Simulation summary

Crystal	Functional	Remark	Thermochemical threshold energy at 0 K [eV]
the gas-phase dissociative ionization e⁻ + GaH3(C2H4) → GaH3 + C2H4⁺ + 2 e⁻	CCSD(T)//ωB97X-D3(BJ)	not checked against measurements	10.79
gas-phase dissociative electron attachment e⁻ + SnMe3(NMe2) → SnMe2(NMe2)⁻ + CH3	ωB97M-V//ωB97X-D3(BJ)	not checked against measurements	1.12